Calculations on TlCe(CO3)2 (space group C2/c) with r2SCAN+U shifted to the HSE06 gap yield a refractive index at 589 nm (at 22° from c) of 1.67, a refractive index at 589 nm (along b) of 1.77 and a refractive index at 589 nm (at 44° from a) of 1.80.
Calculations on CuPtF₆ (space group Cc, monoclinic) with r2SCAN shifted to the HSE06 gap yield a refractive index at 589 nm (at 6° from a) of 1.83, a refractive index at 589 nm (along b) of 1.85 and a refractive index at 589 nm (nearly perpendicular to the ab plane) of 1.89.
Calculations on LaAg(SO₄)₂ (space group P-3m1, trigonal) with r2SCAN shifted to the HSE06 gap yield a refractive index at 589 nm (across c) of 1.66 and a refractive index at 589 nm (along c) of 1.67.
Calculations on CaBe₂N₂ (space group I4/mcm, tetragonal) with r2SCAN shifted to the HSE06 gap yield a refractive index at 589 nm (across c) of 2.15 and a refractive index at 589 nm (along c) of 2.23.
With r2SCAN shifted to the HSE06 gap, we obtain for Tl₂Ag₃(PO₄)₃ (space group C2/c, monoclinic) a refractive index at 589 nm (perpendicular to the ab plane) of 1.93, a refractive index at 589 nm (along b) of 1.93 and a refractive index at 589 nm (along a) of 1.98.
With r2SCAN+U shifted to the HSE06 gap, we obtain for KU₃O₉ (space group Cmmm, orthorhombic) a refractive index at 589 nm (along a) of 2.09, a refractive index at 589 nm (along b) of 2.10 and a refractive index at 589 nm (along c) of 2.16.
With r2SCAN shifted to the HSE06 gap with spin–orbit coupling, we obtain for Zn₃I₂Cl₄ (space group P-4m2, tetragonal) a refractive index at 589 nm (across c) of 1.97 and a refractive index at 589 nm (along c) of 1.98.
With r2SCAN+rVV10 shifted to the HSE06 gap, we obtain for Hf₂ZrSe₆ (space group C2/m, monoclinic) a refractive index at 589 nm (at 34° from c) of 3.24, a refractive index at 589 nm (along b) of 4.70 and a refractive index at 589 nm (at 49° from a) of 4.75.
With r2SCAN+rVV10 shifted to the HSE06 gap, we obtain for Pd₂SeBr₂ (space group I4₁/amd, tetragonal) a refractive index at 589 nm (across c) of 2.74 and a refractive index at 589 nm (along c) of 4.48.
With r2SCAN+rVV10 shifted to the HSE06 gap, we obtain for Rb₂PaI₂Cl₄ (space group I4/mmm, tetragonal) a refractive index at 589 nm (across c) of 1.74 and a refractive index at 589 nm (along c) of 1.79.
With r2SCAN shifted to the HSE06 gap, we obtain for RbTl3(SeO4)2 (space group P-3m1) a refractive index at 589 nm (across c) of 1.90 and a refractive index at 589 nm (along c) of 1.93.
Calculations on PbMgO₃ (space group R3c, rhombohedral) with r2SCAN shifted to the HSE06 gap yield a refractive index at 589 nm (across c) of 2.52 and a refractive index at 589 nm (along c) of 2.37.
Calculations on YBiTeO6 (space group P-31c) with r2SCAN shifted to the HSE06 gap with spin–orbit coupling yield a refractive index at 589 nm (across c) of 2.24 and a refractive index at 589 nm (along c) of 2.18.
Calculations on SrB₄S₇ (space group Pmn2₁, orthorhombic) with r2SCAN shifted to the HSE06 gap yield a refractive index at 589 nm (along a) of 2.53, a refractive index at 589 nm (along b) of 2.49 and a refractive index at 589 nm (along c) of 2.53.
With r2SCAN+rVV10 shifted to the HSE06 gap, we obtain for C₁₅H₁₆N₂O₃S (space group P-1, triclinic) a refractive index at 589 nm (at 29° from a) of 1.70, a refractive index at 589 nm (at 24° from b) of 1.83 and a refractive index at 589 nm (at 34° from c) of 1.92.
Calculations on RbLaVS₄ (space group P-1, triclinic) with r2SCAN+rVV10 shifted to the HSE06 gap yield a refractive index at 589 nm (at 35° from a) of 1.95, a refractive index at 589 nm (at 53° from c) of 2.30 and a refractive index at 589 nm (at 45° from c) of 2.73.
Calculations on Cs₂TlF₅ (space group C2/m, monoclinic) with r2SCAN shifted to the HSE06 gap yield a refractive index at 589 nm (at 51° from c) of 1.57, a refractive index at 589 nm (along b) of 1.58 and a refractive index at 589 nm (at 21° from a) of 1.59.
Calculations on La₂GeS₅ (space group P2₁/c, monoclinic) with r2SCAN shifted to the HSE06 gap yield a refractive index at 589 nm (nearly perpendicular to the ab plane) of 2.58, a refractive index at 589 nm (at 8° from a) of 2.68 and a refractive index at 589 nm (along b) of 2.71.
Calculations on K₂IrCl₄F₂ (space group I4/mmm, tetragonal) with r2SCAN shifted to the HSE06 gap yield a refractive index at 589 nm (across c) of 1.88 and a refractive index at 589 nm (along c) of 1.73.
Calculations on Li₂PbGeBr₆ (space group R3, rhombohedral) with r2SCAN+rVV10 shifted to the HSE06 gap yield a refractive index at 589 nm (across c) of 2.26 and a refractive index at 589 nm (along c) of 2.23.
Calculations on C₁₄H₁₁N₃O₄ (space group P2₁, monoclinic) with r2SCAN+rVV10 shifted to the HSE06 gap yield a refractive index at 589 nm (at 43° from a) of 1.61, a refractive index at 589 nm (along b) of 1.97 and a refractive index at 589 nm (at 42° from c) of 2.06.
Calculations on Rb₃Sc(BO₃)₂ (space group P-3m1, trigonal) with r2SCAN shifted to the HSE06 gap yield a refractive index at 589 nm (across c) of 1.73 and a refractive index at 589 nm (along c) of 1.67.
With r2SCAN+rVV10 shifted to the HSE06 gap, we obtain for SbAtBr2 (space group C2/m) a refractive index at 589 nm (at 35° from a) of 2.68, a refractive index at 589 nm (along b) of 3.29 and a refractive index at 589 nm (at 50° from c) of 3.31.
Calculations on Ce₃InS₆ (space group P2₁2₁2, orthorhombic) with r2SCAN shifted to the HSE06 gap yield a refractive index at 589 nm (along a) of 2.60, a refractive index at 589 nm (along b) of 2.77 and a refractive index at 589 nm (along c) of 2.73.